DFT results

When CH3CH(CH3)NCHCNC(CH2)CH3* + O* → CH3CH(CH3)NCHCNC(CH2)CH2* + OH* on Ni(111) is calculated with r2SCAN+rVV10//rev-vdW-DF2 (remark: not checked against measurements; its magnetic state may differ from rev-vdW-DF2's), the ΔE of reaction with adsorbates at infinite separation is -0.07 eV.

We ran ωB97M-V/SMD//B3LYP-D4 on the first intermediate in the aqueous cleavage of the Ti-O bond of Ti(OH)3-OTi(OH)3 (a cluster model of TiO2) by HF (3 further explicit waters, etchant at 1 mol/L, a path on which the metal first binds the new group; at this point: with the bond whole and a new group other than water on the metal) and found that its Ti-O Wiberg bond order (bond to the leaving group) is 0.90, its IAO atomic charge at the Ti centre is 1.54 e, its charge of the departing O atom in the intrinsic atomic orbital basis is -0.75 e and its Ti-F Wiberg bond order (new bond) is 0.72.

When gaseous IrF3(NH2) (name: amidotrifluoroiridium) is calculated with r2SCAN-D4//ωB97X-D3(BJ), the doublet–quartet electronic energy gap (ED − EQ) is 0.39 eV.

We ran transition-state theory on HSE06-D3(BJ)//r2SCAN+rVV10 on the reaction OH* + BuSH → SBu* + H2O (BuSH = butanethiol) on β-Si3N4(0001) surface terminated with 6.0 OH nm⁻² and 6.0 NH nm⁻² (A = 1.50 nm², P = 10 Pa) (remark: r2SCAN+rVV10 missed its lab check on sticking probabilities; the slab has a lower form) and found that its Ea(from adsorbed state, 250 °C) in the Arrhenius rate law is 2.37 eV, its log10 k_fwd (k_fwd in s⁻¹, adsorbed reactant) at 250 °C is -11.7, its log10 of the reverse rate constant in s⁻¹ at 250 °C is -2.9 and its lg of the reactive collision probability at the surface at 250 °C is -23.6.

When benzene adsorbed on amorphous HfO2 with 6.7 OH per nm² (coverage 0.84 × 10¹⁴ cm⁻², molecular state) is calculated with RPBE-D3//r2SCAN+rVV10 (remark: not checked against measurements; one small patch, and a learned potential made the glass), the electronic adsorption energy ΔE_ads, exothermic negative is -0.77 eV.

We ran r2SCAN+rVV10 on a free-standing Hf0.5Zr0.5O2 slab (parent phase: polar orthorhombic Pca21, orientation: (001), cation layers: 6) (polar axis c, Hf and Zr in alternate planes, 1×2 cell, with 2 × (OH⁻ added on the positive face and H⁺ added on the negative face), doped with 1 Sr for Hf and 1 O vacancy per 53 Å² cell, dopants in the middle layers) (remark: not checked against measurements; the doped film is only metastable; sensitive to the arrangement of H; the k-mesh can miss a band edge) and found that its ionization energy at the positive polar face is 6.47 eV, its ionization energy of the negative polar surface is 5.93 eV, its electron affinity χ of the positively poled surface is 2.47 eV, its P− surface electron affinity is 1.93 eV and its computed Eg (counting any surface states) is 4.00 eV.

When a free pair of neutral chlorine and palladium atoms (lowest state found, classical two-body scattering using the repulsive portion of V(R), COM collision energy) is calculated with scalar-relativistic LDA (remark: not checked against measurements), the MTCS at 100 eV is 3.69 Å², the MTCS at 300 eV is 2.34 Å², the MTCS at 1000 eV is 1.26 Å² and the MTCS at 3000 eV is 0.615 Å².

When polar orthorhombic HfO2 (space group 29) with cation-site Gd at 12.5% and compensating O vacancies on 3.12% of the O sublattice (zero external stress, one Hf28Gd4O62 SQS supercell, one domain, index 1 for the long axis and 3 for the polar axis, pointing along P relative to fluorite) is calculated with DFT (PBEsol) (remark: not checked against measurements), the elastic tensor component C44 is 74 GPa, the elastic tensor component C55 is 54 GPa and the elastic tensor component C66 is 99 GPa.

We ran r2SCAN-D4//ωB97X-D3(BJ) on the gas-phase dissociative ionization e⁻ + InCl2(OMe) → InCl2 + OCH3⁺ (rearranged) + 2 e⁻ (remark: not checked against measurements) and found that its thermodynamic threshold (T = 0 K) is 10.07 eV.

We ran ωB97M-V//ωB97X-D3(BJ) on the vapor-phase ligand metathesis of TiBr4 with SiH2I2 giving TiBr3I and SiH2BrI and found that its Eckart tunneling correction factor for the highest transition state at 100 °C is 1, its Eckart tunneling correction factor for the highest transition state at 200 °C is 1, its Eckart tunneling correction factor for the highest transition state at 300 °C is 1 and its Eckart tunneling correction factor for the highest transition state at 400 °C is 1.

When the band of the rock of SiH2 bonded to Cl and Ge (one mode per cell) at the reacting site after the step SiH2Cl2(g) → SiH2Cl* + Cl* (at two bonded surface atoms (bare Ge and bare Ge)) on H-terminated Si(110) (apart from the reaction site) (cell area 1.3 nm²) is calculated with DFT (PBEsol) (remark: the product may have lower forms), the harmonic wavenumber is 451 cm⁻¹.

When the adsorbed product of the step O-H* + (O)2MoF4* → (O)3MoF3* + HF (earlier: MoF6 binds at O-H and loses F as HF, then the grafted group loses F as HF to another O-H) on hydroxylated (0001) surface of α-Al2O3 with a bridging OH density of 15.3 nm⁻² (surface coverage 0.73 nm⁻²) is calculated with r2SCAN on r2SCAN+rVV10 geometries (remark: the product may have lower forms), the adsorption-induced vacuum level shift ΔE_vac (relative to the surface without adsorbate) is 1.38 eV.

We ran rev-vdW-DF2//r2SCAN+rVV10 on the etch step (*O)2Si(OH)2 + HF(g) → (*O)2SiF(OH) + H2O(g) (HF replacing OH) on amorphous SiO2 surface with 4.1 OH nm⁻² (1.45 nm² cell, Si site starting with 1.60, 1.63, 1.64 and 1.64 Å bonds to O) (remark: r2SCAN+rVV10 missed its lab check on barriers; one patch of a glass that a learned potential made; one site of one small amorphous model; the surface is metastable, as it has a lower form) and found that its activation energy from the adsorbed state is 0.81 eV, its relative energy of the transition state, with the separated reactants as zero is 0.25 eV and its backward barrier from the adsorbed product state is 0.48 eV.

When the Cu adatom on the Al/Cu-terminated (001) surface of C2/m CuAl (lowest-energy termination of the ideal cut, indices refer to the β = 125° cell) is calculated with DFT (PBEsol) (remark: the same calculation in r2SCAN missed its lab check on pure metals' adatoms), the hopping barrier along [0-10] is 0.78 eV, the effective diffusion barrier along [0-10], formation energy plus migration barrier, stoichiometric crystal at 300 °C is 1.66 eV, the migration energy barrier Em along [0-10] with respect to the path's lowest metastable configuration is 0.54 eV, the migration barrier perpendicular to [0-10] is 1.25 eV, the Ea of diffusion ⊥ [0-10], formation energy included, stoichiometric crystal at 300 °C is 2.13 eV and the migration energy perpendicular to [0-10] referenced to the lowest metastable state on the path is 1.01 eV.

We ran r2SCAN-D4//ωB97X-D3(BJ) on gaseous MoCl2(NH2) (name: amidodichloromolybdenum) (remark: not checked against measurements) and found that its IE_v is 8.33 eV, its adiabatic IP is 8.08 eV, its vertical first electron affinity is 0.87 eV, its AEA is 1.42 eV and its vertical detachment energy of the anion is 2.54 eV.

We ran harmonic transition-state theory on r2SCAN+rVV10//rev-vdW-DF2 on the reaction Rh(CH2CHCH2)3* + O* → Rh(CH2CHCH2)2(CH2CHCH)* + OH* on Rh(111) (remark: the same calculation in rev-vdW-DF2 missed its lab check on barriers; a lower path, on which other bonds change too, may exist; the slab's lower magnetic state isn't used) and found that its common logarithm of the rate constant of the forward reaction in s⁻¹ per site, at 200 °C and unit coverages is 6.0, its common logarithm of the rate constant of the forward reaction in s⁻¹ per site, at 300 °C and unit coverages is 7.2, its common logarithm of the rate constant of the forward reaction in s⁻¹ per site, at 400 °C and unit coverages is 8.1 and its log10 of the reverse rate constant in s⁻¹ at 300 °C, per site at unit coverages is -13.4.

We ran RPBE on r2SCAN geometries on Co diffusion via vacancies in Ir (space group Fm-3m, No. 225) (occupying the Ir lattice site, associated with a missing Ir atom) (remark: not checked against measurements) and found that its activation energy for migration in three dimensions is 2.20 eV, its energy of the highest solute–vacancy exchange transition state above the lowest-energy solute–vacancy pair is 1.33 eV and its impurity–vacancy binding energy (positive if attractive) is -0.04 eV.

When the reaction [C5H7O2]* + Mo(MeCp)(CO)2(NO) → [C5H7O2]Mo(MeCp)(CO)(NO)* + CO (Mo(MeCp)(CO)2(NO) = dicarbonyl(methylcyclopentadienyl)(nitrosyl)molybdenum) at a full inhibitor layer of acetylacetone (enol) (bound by Hacac → C5H7O2* + ½ H2; 3.4 per nm²) on bare TiN(100) slab (1.78 nm² supercell) is calculated with optB88-vdW//r2SCAN+rVV10 (remark: not checked against measurements; from a constrained structure, not a true saddle; its electronic state is in doubt), the activation barrier from the adsorbed state is 4.01 eV.

We ran r2SCAN+rVV10 on the (100) surface of m-phase (P21/c) ZrO2 (with water at a chemical potential of -1.5 eV from a free molecule's energy at 0 K, lowest termination found) (remark: this method missed its lab check) and found that its surface energy is 1.64 J/m².

We ran r2SCAN with HSE06 band edges on F in an interstitial position in cubic diamond (C) (growth conditions chosen to minimise the dopant's formation energy, F chemical potential -2.54 eV referenced to the element) (remark: a lower state may be missing; not converged with the cell's size; not checked against measurements) and found that its defect formation energy of the -1 charge state for EF at the valence band edge is 18.99 eV.

We ran hybrid DFT (HSE06) on F on N's site in BN (space group F-43m) and found that its zero-phonon line (ZPL) for hole capture at q = +1 is 3.86 eV, its E_rel (h⁺ capture at q = +1) is 0.40 eV, its ⟨ħω⟩ (h⁺ capture, initial q = +1) is 116 meV, its Huang–Rhys factor (lower bound) for hole capture in the +1 charge state is 3.5, its classical activation energy for non-radiative capture of a hole by the defect with charge +1 is 7.41 eV and its emission peak energy for radiative hole capture in charge state +1 is 3.46 eV.

We ran DFT (r2SCAN) on an O atom (bonded to 2 In and 1 Ga; 2.86 Å from the defect) at an O vacancy holding one H (charge -1; as H on metal; the missing O was bonded to 2 Ga and 1 Zn; nearest metals In at 2.0 Å, In at 2.1 Å, In at 2.4 Å, Ga at 2.8 Å and Ga at 3.5 Å) in amorphous InGaZnO4 (remark: not checked against measurements; a learned potential made the glass; it may ionize in a larger cell; metals trap two of the electrons, and in HSE06 such forms are almost never as stable as charge +1; without the cell's charged background, about 0.2 eV higher per unit of positive charge; with the core hole its sign may differ) and found that its initial-state contribution to the O 1s binding energy shift from the average over O atoms in the defect-free film is -0.58 eV and its initial-state O 1s core-level binding energy shift relative to the same atom in the defect-free structure is -0.06 eV.

We ran r2SCAN on r2SCAN+rVV10 geometries on the reaction Hf-N + H2O → Hf-OH + H-N of one molecule with one Hf-N bond in amorphous Hf2Si2O5N2 network (for cleavage of one representative 2.08 Å bond between the attacked Hf, bound to 5 O and 2 N, and the leaving N, bridging 1 Si and 2 Hf at 106° and 122° to the bond) (remark: barely checked against measurements; a learned potential made the glass; other bonds change too; probably about 0.2 eV too low, to judge by coupled cluster on molecules; the search is unsure in glasses with a metal; includes the molecule's move from another atom, where it may react more easily; the attacked bond doesn't fully break) and found that its activation energy relative to the molecule's lowest-energy state next to the bond is 1.66 eV.

When a complex of a Mg-site vacancy and H in an interstitial position in rock-salt MgO (charge +1, spin 1, about Cs symmetry, nucleus: Mg with 6 O at 2.00 to 2.23 Å, 4.81 Å from the atom with the most spin) is calculated with hybrid DFT (HSE06) (remark: HSE06, which gave the structure, may spread the hole too far; the isotropic part lacks core polarization), the smallest-magnitude principal value of the ²⁵Mg hyperfine tensor is 2.23 MHz, the intermediate-magnitude principal value of the ²⁵Mg hyperfine tensor is 3.33 MHz and the principal value of A(²⁵Mg) with the greatest magnitude is 3.33 MHz.